DFT results

We ran r2SCAN on substitutional platinum on the tantalum site (Pt_Ta) in tantalum nitride Ta₄N₃ (I4/mmm) (vacancy-ordered rock-salt structure, the lowest of the inequivalent sites) (remark: not checked against measurements; the ideal crystal is unstable in this method) and found that its solution energy (against bulk Pt and bulk Ta) is 2.14 eV.
We ran HISS on substitutional arsenic on the oxygen site (As_O) in wurtzite zinc oxide (net spin 1 μB at charge +4 and 0 μB at charge +3) (remark: it has rearranged away from the named sites; one charge is never the lowest (negative U); the same atoms are lower as another defect; an unsure charge correction; this method missed its lab check) and found that its transition level above valence band (+4/+3) is 0.91 eV and its transition level below conduction band (+4/+3) is 2.55 eV.
When substitutional Ge at the Ni site 0.1 Å below the Ni/Si-terminated NiSi(010) surface (axes b < a < c, Ge relaxes off the site) is calculated with rev-vdW-DF2, the height of Ge above the clean surface's top atoms is 0.73 Å, the displacement of Ge from the lattice site is 1.08 Å, the distance from Ge to the nearest Ni is 2.43 Å, the distance from Ge to the nearest Si is 2.63 Å, the Bader charge of Ge is 0.10 e and the largest displacement of a host atom is 1.00 Å.
When MoOCl₄* → MoOCl₃* + Cl* on Mo(321) precovered with 7.2 Cl/nm² (1.11 nm² cell) is calculated with r2SCAN+rVV10//rev-vdW-DF2 (remark: the same calculation in rev-vdW-DF2 missed its lab check on clean surfaces' barriers; the saddle has no imaginary mode on a rigid slab; the layer rearranges into a higher form than its reference, and a lower one may exist; any barrier to entering the layer is left out), the energy of the transition state relative to the gas-phase reactant is -3.33 eV.
We ran RPBE on diffusion of the pair of substitutional S and a vacancy on Ir sites along the Σ5 (310)[001] symmetric tilt grain boundary in CsCl-type IrAl (remark: not checked against measurements; a path might leave an antisite behind; a lower path may exist) and found that its migration barrier (along [1-30]) is 4.66 eV, its migration barrier in the easiest direction minus the bulk's is -1.89 eV and its migration barrier in the easiest direction minus the bulk's, plus the segregation energy is -3.00 eV.
When an O atom (of a hydroxyl; neighbours Ga at 1.82 Å (which has 4 O), Ga at 2.04 Å (4 O); H at 0.979 Å; 0.98 Å from the defect) at interstitial H (charge -1; as a hydroxyl; nearest metals Ga at 2.4 Å, Ga at 2.6 Å, Ga at 3.0 Å, Ga at 3.4 Å and Ga at 3.4 Å) in am-Ga₂O₃ is calculated with LAK on r2SCAN geometries (remark: such values missed their lab check; a learned potential made the glass; metals trap two of the electrons; includes a lasting rearrangement of the glass; the sign means little, as η is near 1), the quadrupole coupling C_Q of ¹⁷O is 7.17 MHz and the field-gradient asymmetry η is 0.99.
When an In atom (bonded to 4 O and 1 H; to 5 O without the defect; 2.01 Å from the defect) at an O vacancy holding two H (charge +2; as one H on metal and a hydroxyl; the missing O was bonded to 3 In and 1 Ga; nearest metals In at 2.0 Å, In at 2.2 Å, Ga at 2.4 Å, In at 2.8 Å and In at 3.8 Å) in amorphous In-Ga oxide (In:Ga = 1:1) is calculated with r2SCAN (remark: not checked against measurements; a learned potential made the glass; without the cell's charged background, about 0.2 eV higher per unit of positive charge; with the core hole its sign may differ), the initial-state In 1s binding-energy shift (relative to its element's mean in the defect-free film) is 0.64 eV and the initial-state In 1s binding-energy shift (relative to the same atom without the defect) is 0.55 eV.
We ran r2SCAN+rVV10 on the band of the umbrella of SiH3 bonded to Si (one mode per cell) at the reacting site after the step Si2H6(g) → Si2H5* + H* (at two bonded surface atoms (bare Si and bare Ge)) on otherwise H-covered Si(110) (1.3 nm² cell) (remark: the product may have lower forms) and found that its harmonic wavenumber is 865 cm-1 and its harmonic wavenumber with D in place of H is 639 cm-1.
When an In atom (with a share of the trapped electrons; neighbours O at 2.18, 2.19 and 2.29 Å; H at 1.86 Å; nearest metal Ga at 2.76 Å; 1.4 Å from the defect) at an O vacancy with one H 2.5 Å away (charge -1; as H on metal; the missing O was bonded to 2 In and 1 Ga; the metals nearest to the vacant site are In at 1.4 Å, Ga at 1.6 Å, In at 2.2 Å, In at 3.2 Å and In at 3.5 Å) in amorphous 10:1:1 indium-gallium-zinc oxide is calculated with r2SCAN (remark: not checked against measurements; a learned potential made the glass; metals trap two of the electrons, and in HSE06 such forms are almost never as stable as charge +1; without the cell's charged background, about 0.2 eV higher per unit of positive charge; with the core hole its sign may differ), the initial-state In 1s binding-energy shift (relative to its element's mean in the defect-free film) is 0.73 eV and the initial-state In 1s binding-energy shift (relative to the same atom without the defect) is 0.85 eV.
When the reaction Sn* + 4 F* + 2 N2H4(g) → Sn vacancy + SnF4(N2H4)2(g) at a top Sn atom (originally bonded to 5 O and 1 F) on fluorinated rutile SnO2(110), with 9.3 F per nm² (1.29 nm² cell) is calculated with r2SCAN+rVV10 (remark: not checked against measurements; sensitive to the slab's thickness), the overall reaction energy per atom removed is 3.09 eV.
When Ti(CH₃CH(CH₃)O)4(ads) → Ti(CH₃CH(CH₃)O)3(ads) + CH₃CH(CH₃)O(ads) on C54-TiSi₂(111) (Si termination) precovered with 13.2 H atoms per nm² (1.82 nm² cell) is calculated with optB88-vdW//rev-vdW-DF2 (remark: the same calculation in rev-vdW-DF2 missed its lab check on clean surfaces' barriers; the layer has a lower arrangement that the search missed; the saddle has no imaginary mode on a rigid slab; the surface itself rearranges; the search may have missed a lower arrangement of the layer; may include a further rebuilding of the surface; any barrier to entering the layer is left out), the energy of the transition state relative to the gas-phase reactant is -0.85 eV.
When the (001) surface of Cu3Sn (Pmmn) (D0a structure, axes b < c < a, 19.1 Å slab, relaxed in the 1×1 cell, cut between atomic planes 1.51 Å apart, with Sn outermost on both sides, for the Cu atom 0.45 Å below the outermost atom) is calculated with r2SCAN, the outward displacement from the bulk site is -0.14 Å, the lateral displacement from the bulk site is 0.00 Å, the Bader charge is -0.03 e and the shortest Cu-Cu distance is 2.482 Å.